{"compound": "1T-TiTe2", "space_group": "P-3m1", "system": "-3% biaxial strain in the (11-20) plane, other dimensions held", "method": "r²SCAN+D3(BJ)", "remark": "doubtful", "energy relative to the unstrained cell [meV/atom]": 13.32}